Computed values

Ga2AlAs3 [P3m1], +1.6% biaxial strain in the (0001) plane by GGA-PBEsol => lowest zone-center optical phonon frequency (negative if imaginary) 54.48 cm⁻¹
titanium tungsten oxide TiWO5 [I4mm, No. 107], at a pressure of 10 GPa by HSE06 hybrid DFT => calculated band gap Eg 2.1 eV
FeGa2S4, sheet, +0.75% biaxial strain in its plane by PBE+rVV10L => calculated band gap Eg 0.0 eV
Pt3NbS4Se4 [P3m1, No. 156] by PBE+D3(BJ) => electronic density of states near the Fermi level (within about 0.4 eV) 0.595 states/eV per atom